L12 MnPt3 (space group Pm-3m), up-up-down-down spin configuration; r2SCAN+SOC; maximum local spin moment: 4.021 Bohr magnetons; highest atom-resolved orbital moment m_L in absolute value: 0.020 Bohr magnetons; vs observed: MnPt3 (Cu3Au type, Pm-3m): ordered moment = 3.6 μB (for Mn, 77 K, atomically ordered)
AgAlSiS4 (space group I-4); hybrid DFT (HSE06); CBM effective mass: 0.36 m0